Calculated properties

crystal; case; functional; internuclear distance R(Rh–Ge) of the additional bond between the two reactant fragments [angstrom]; Mayer bond order of the additional Rh–Ge bond between the two reactants; internuclear distance R(Rh–H) of the additional bond between the two reactant fragments [angstrom]; Mayer bond order of the additional Rh–H bond between the two reactants; sum of Hirshfeld charges on the atoms of the first reactant [e]
entrance-channel complex of the gas-phase RhCl3 + GeH4 → RhHCl2 + GeH3Cl exchange reaction; S = 0; ωB97X-D3(BJ); 2.40; 0.58; 1.86; 0.31; -0.27